Task: estimate the SCAN+rVV10 result for Ta4CoP (tantalum cobalt phosphide) in #97.
Answer: density of states within about 0.4 eV of the Fermi energy 0.594 states/eV per atom

Q: What does HSEsol give for a manganese dopant on a platinum site in B20 PtAl in #198 (12.5% Mn)?
A: The density of states within about 0.4 eV of the Fermi energy is 0.165 states/eV per atom, the electron spin polarization in an energy window around EF is -29.87 %, the M_tot per cell is 4.02 μB and the maximum atom-resolved spin moment is 4.161 μB.